Computed values

According to DFT-PBEsol, PbLi8O6 in R-3 (shear strain of +4.5% between the [1-100] and [0001] directions) has an effective mass of electrons of 0.67 m₀.